α-cristobalite SiO2(101) with 4.9 single silanols per nm², C atom (in C7H12HfNO2; bonded to H, 2 C and Hf; one of 5 alike) of the adsorbed product of the step O-Hf(C5H5)(NMe2)2* + H2O2 → O-Hf(C5H5)(NMe2)(OOH)* + HNMe2 (earlier: HfCp(NMe2)3 binds at O-H and loses NMe2 as HNMe2), coverage 0.61 per nm² | HSE06 ΔSCF on r²SCAN+rVV10 geometries (remark: its lab check passed, but had no case like this; the product may have lower forms) | core-level C 1s binding energy (from the vacuum level of the adsorbate-free surface, calibrated to one measured line) 290.07 eV